Computed values

r2SCAN+rVV10 run on amorphous hydrogenated silicon carbonitride (a-SiCN:H) containing 21 at.% hydrogen (Si₄₆N₃₂C₂₆H₂₈ model), one triplet O2 molecule (remark: not checked against measurements; the glass is a bond-switching model; the search can miss sites where the gas takes an electron or reacts; for the intact gas, which may also react with the glass; in some cells the gas is partly an ion, which semilocal DFT favours, or some of the gas's spin passes to the glass, or another electronic state may be lower) finished: solution energy E_sol at the lowest-energy site (gas-phase reference, negative = bound, median over 5 simulation cells) = -0.29 eV, E_sol + ΔZPE (lowest-energy site, free-gas reference, negative if bound, median of 5 cells) = -0.27 eV
r2SCAN on r2SCAN+rVV10 geometries run on hydrogen-free silicon oxycarbide glass with 9 atomic percent carbon (simulated as Si₄₂C₁₀O₆₄), one triplet O2 molecule (remark: not checked against measurements; the glass is a bond-switching model; the search can miss sites where the gas takes an electron or reacts) finished: solution energy E_sol at the lowest-energy site (gas-phase reference, negative = bound, median over 5 simulation cells) = -0.09 eV